Calculated properties

Mn<sub>3</sub>Ge (Pm-3m) was studied in MS2, where its mean atomic volume equals 12.1 Å3/atom. Within PET-OMAD-S (machine-learned potential), Ge<sub>3</sub>Sn (P2<sub>1</sub>/m) is found to have a mean atomic volume of 25.6 Å3/atom. Within GGA-PBEsol, BiAs (R3m) is found to have a mean atomic volume of 27.1 Å3/atom. Within GGA-PBEsol, PbSiGe<sub>2</sub> (P-4m2) (uniaxial [110] strain of -2%) is found to have a mean atomic volume of 25.7 Å3/atom. Within PBEsol+D3(BJ), Be<sub>2</sub>CaCS (P3m1) (under biaxial strain of +3.6% in the (0001) plane) is found to have a mean atomic volume of 12.9 Å3/atom. GaAlBi2 (P-4m2) (+1% uniaxial strain along [001]) was studied in GGA-PBE, where its mean atomic volume equals 33.6 Å3/atom. Within GGA-PBEsol, HfSi<sub>5</sub>C<sub>3</sub>Ge<sub>3</sub> (P3m1) is found to have a mean atomic volume of 14.5 Å3/atom. PtVSi (F-43m) was studied in GGA-PBE, where its mean atomic volume equals 16.4 Å3/atom.